{"formula": "tetragonal Rh2MnSb", "xc": "DFT (r2SCAN)", "N(EF) including spin-orbit coupling [per eV per atom]": 0.33}